First-principles data

According to rev-vdW-DF2//r²SCAN+rVV10, AlMe3 adsorbed on GaN(10-10), with one OH on each top Ga and one H on each top N (molecular adsorption, coverage 1.01 nm⁻²) (remark: not checked against measurements; counts from the monomer, though the vapour can be largely dimers) has an E_ad (negative values indicate attraction to the surface) of -1.29 eV.
At the rev-vdW-DF2 level, atomic F adsorbed on Ir(111) precovered with 2.9 I per nm² (1.03 nm² cell) (remark: this method missed its lab check on clean surfaces) shows an adsorption energy, with more negative values meaning stronger binding of -3.89 eV and a weakening of adsorption relative to the clean surface (positive if weaker) of -0.25 eV.
At the RPBE level, HBr on an otherwise clean Ta(110) surface (molecular adsorption, coverage 0.81 nm⁻²) (remark: the same calculation in r2SCAN+rVV10 missed its lab check; at best metastable, as a reacted form is lower in r2SCAN+rVV10) shows an E_ad (negative values indicate attraction to the surface) of 0.01 eV.
At the rev-vdW-DF2//r²SCAN+rVV10 level, NH3 adsorbed on amorphous SiO2 with 2.1 OSiMe3 and 2.1 OH per nm² (coverage 0.69 per nm², intact) (remark: not checked against measurements; distant slab atoms move, so it may depend on the cell's size; one small patch, and a learned potential made the glass; the surface is metastable, as it has a lower form) shows an E_ad (negative values indicate attraction to the surface) of -0.60 eV.